Simulation summary

Q: What does PW6B95-D3(BJ)//ωB97X-D3(BJ) give for gaseous CoHCl2I (remark: spin-contaminated; a species has a lower, rearranged form)?
A: The energy of the quartet relative to the doublet is 6.2 kJ/mol.